First-principles data

Q: What does r2SCAN give for hcp Ti (10-12)[1-210] symmetric tilt grain boundary containing Cd (substituting on the most open Ti site, one solute atom per 0.81 nm²) (remark: this method missed its lab check; the host has moments that may be an artifact)?
A: The segregation energy from a substitutional site in bulk Ti (negative if bound) is -0.10 eV.